Computed values

Crystal; Space group; Functional; Enthalpy of formation [eV/atom]
LiSr₂Ga₇; P4̄m2, no. 115; r2SCAN; -0.48